Computed values

r2SCAN+rVV10 with HSE06 band edges run on hexagonal Si3N4(10-10)/orthorhombic CaH2(011) heterointerface finished: valence offset (film less substrate) = 0.499 eV, conduction offset (film less substrate) = 2.16 eV
r2SCAN+rVV10 with HSE06 band edges run on tetragonal Ba4As2O(001) contacted by orthorhombic VB(111) (remark: this method failed a lab check: a barrier's change between two metals on one substrate) finished: electron barrier = -0.0703 eV, hole barrier = 1.20 eV